First-principles data

Calculations on a surface Ga atom (bonded to 5 O; 1.7 Å below the adsorbate-free surface's top heavy atom) beside reacted AlEt3 (split into C4H10Al (on Ga and O) and C2H5 (on Ga)) on bare β-Ga$_{2}$O$_{3}$ (010) surface (at a coverage of 0.73/nm²) with HSE06 ΔSCF on r²SCAN+rVV10 geometries (remark: its lab check passed, but had no case like this; the surface is metastable, as it has a lower form; its calibration, in a metal, may not carry over; other products may be lower) yield a Ga 2p3/2 BE (vs. E$_{vac}$ of the adsorbate-free surface, one-point calibration to experiment) of 1123.66 eV.
With RPBE, we obtain for a 6-atom Mn cluster on the bare RuO$_{2}$(110) surface (best structure from the search, no reaction with the substrate) (remark: the same calculation in r2SCAN+rVV10 missed its lab check; a larger cell may hold a lower, longer shape; rests on an intact structure that is metastable against reacting with the surface; the slab's magnetism may be an artefact) an energy released per atom when isolated adatoms aggregate into the cluster (positive if exothermic) of -0.07 eV, an average binding energy per atom of the supported cluster, free-atom reference (positive = bound) of 3.09 eV, an energy to split into supported clusters of 4 and 2 atoms of 0.40 eV and an energy to split into supported clusters of 3 and 3 atoms of 0.31 eV.
Calculations on gaseous SnHEt2 (name: diethylhydridotin) with binary-encounter-Bethe (BEB) theory on G0W0 levels//ωB97X-D3(BJ) (remark: not checked against measurements) yield an incident electron energy at maximum ionization cross section of 64 eV.
With r²SCAN on HSE06 geometries, we obtain for a C–Ti defect pair ($\mathrm{C_{N}}$–$\mathrm{Ti_{Al}}$) in wurtzite AlN (charge -1, spin 1/2, about Cs symmetry, nucleus: C with 3 Al at 1.89 to 1.92 Å and 1 Ti at 1.93 Å, part of the defect, 1.93 Å from the atom with the most spin) (remark: in a test radical the isotropic part was over 25% off the all-electron value) a ¹³C isotropic hyperfine parameter a$_{iso}$ of -13.3 MHz and an axial component b of the carbon-13 hyperfine tensor (A∥ = a + 2b) of 1.13 MHz.